amorphous InGaZnO4 of low density (4.75 g/cm³), O atom (bonded to 3 In; 3.97 Å from the defect) at an O vacancy holding two H (charge 0; as two H on metals; the missing O was bonded to 2 In, 1 Ga and 1 Zn; nearest metals Zn at 2.0 Å, Ga at 2.4 Å, In at 2.5 Å, In at 2.5 Å and Ga at 3.3 Å); LAK on r2SCAN geometries (remark: such values missed their lab check; a learned potential made the glass); ¹⁷O NMR quadrupolar coupling parameter C_Q: 2.58 MHz
amorphous In-Ga-Zn oxide (In:Ga:Zn = 3:1:2), O atom (bonded to 2 In and 2 Zn; 3.45 Å from the defect) at an O vacancy (charge 0; the missing O was bonded to 1 In, 1 Ga and 2 Zn; nearest metals Ga at 1.7 Å, Zn at 1.8 Å, Zn at 1.9 Å, In at 2.6 Å and Ga at 3.3 Å); DFT (r2SCAN) (remark: such values missed their lab check; a learned potential made the glass); ¹⁷O NMR quadrupolar coupling parameter C_Q: 1.47 MHz; η (EFG): 0.53
amorphous oxide with a metal composition of In:Ga:Zn = 10:1:1, O atom (neighbours Zn at 1.94 Å (which has 4 O), In at 2.15 Å (4 O), In at 2.21 Å (5 O), In at 2.30 Å (5 O); 2.46 Å from the defect) at an O vacancy holding two H (charge 0; as two H on metals; the missing O was bonded to 3 In; nearest metals In at 1.7 Å, In at 2.3 Å, In at 2.3 Å, In at 3.1 Å and In at 3.6 Å); LAK on r2SCAN geometries (remark: such values missed their lab check; a learned potential made the glass); ¹⁷O NMR quadrupolar coupling parameter C_Q: 1.89 MHz; η (EFG): 0.83
amorphous In-Ga-Zn oxide (In:Ga:Zn = 4:2:3), O atom (bonded to 3 In and 1 Ga; to 2 In and 1 Ga without the defect; 2.86 Å from the defect) at interstitial H (charge -1; as H on metal; nearest metals In at 1.8 Å, In at 2.0 Å, Ga at 2.8 Å, Zn at 3.3 Å and Zn at 3.4 Å); LAK on r2SCAN geometries (remark: such values missed their lab check; a learned potential made the glass; usually not the lowest form at this charge; includes a lasting rearrangement of the glass); ¹⁷O NMR quadrupolar coupling parameter C_Q: 2.96 MHz
amorphous indium-zinc oxide (1:3 In:Zn), O atom (bonded to 1 In and 3 Zn; to 1 In and 4 Zn without the defect; 3.70 Å from the defect) at an O vacancy (charge +2; the missing O was bonded to 2 In and 2 Zn; nearest metals In at 2.2 Å, Zn at 2.5 Å, Zn at 2.5 Å, In at 2.7 Å and In at 3.2 Å); DFT (r2SCAN) (remark: such values missed their lab check; a learned potential made the glass); ¹⁷O NMR quadrupolar coupling parameter C_Q: -1.71 MHz; η (EFG): 0.75
amorphous oxide with a metal composition of In:Ga:Zn = 1:3:2, O atom (bonded to 1 In and 3 Zn; 3.73 Å from the defect) at an O vacancy holding two H (charge +2; as one H on metal and a hydroxyl; the missing O was bonded to 2 Ga and 1 Zn; nearest metals Ga at 1.7 Å, Zn at 1.9 Å, Ga at 2.5 Å, Ga at 3.1 Å and In at 3.5 Å); LAK on r2SCAN geometries (remark: such values missed their lab check; a learned potential made the glass); ¹⁷O NMR quadrupolar coupling parameter C_Q: 2.22 MHz
amorphous oxide with a metal composition of In:Ga:Zn = 2:2:1, O atom (bonded to 1 In and 3 Ga at 1.95 to 2.06 Å), defect-free, melt-quenched sample 5; LAK on r2SCAN geometries (remark: such values missed their lab check; a learned potential made the glass); ¹⁷O NMR quadrupolar coupling parameter C_Q: 2.14 MHz